Calculated properties

Crystal; System; Theory; Remark; E_seg^FS (substitutional site in bulk Mo → most stable site on either fracture surface, negative = bound) [eV]
Cu segregated at the Σ5 (310)[001] symmetric tilt grain boundary in bcc Mo; one impurity atom per 0.78 nm²; DFT (r2SCAN); not checked against measurements; -1.63